Calculated properties

Q: What does PBE+D3(BJ) give for ordered Ga1.5Al0.5O3 (space group Cm) (remark: doubtful: it includes the strain energy of another functional's geometry)?
A: The energy of formation is -2.13 eV/atom.

Q: What does optB88-vdW give for CrTiNbN3 (space group P3m1) (-3% biaxial strain in the (0001) plane, other dimensions held)?
A: The density of states within about 0.2 eV of the Fermi level is 0.406 states/eV per atom, the spin polarisation near the Fermi level is -3.94 % and the largest spin moment on one atom is 2.041 μB.

Q: What does LDA give for Hf2W2NbN5 (space group Cm)?
A: The volume is 10.5 Å³/atom.

Q: What does LDA give for YCd4PO4 (space group P4/mmm)?
A: The volume is 15.8 Å³/atom.